Computed values

formula	symmetry	method	mean Bader charge (C) [e]	mean Bader charge (H) [e]	mean Bader charge (P) [e]	mean Bader charge (O) [e]	mean Bader charge (N) [e]	mean Bader charge (Cl) [e]
C2H10ClN2O2P	P21	r²SCAN+rVV10	-0.35	0.34	3.46	-1.53	-1.16	-0.77